Formula	Space group	Functional	Volume [Å³/atom]
Ga$_{6}$P$_{4}$AsSb	Cm	DFT-PBE	22.7